Q: What does r²SCAN give for Sr3Y2Si3 (space group P6_3/mcm, #193)?
A: The density is 3.70 g/cm3, the energy relative to competing phases is 137 meV per atom, the atomisation energy per atom is 3.94 eV/atom and the Fermi-level density of states is 0.12 per eV per atom.

Task: estimate the r²SCAN result for BaYbInF7 (space group P2/c, #13).
Answer: density 6.29 g/cm3, atomisation energy per atom 4.88 eV/atom and Fermi-level density of states 0.48 per eV per atom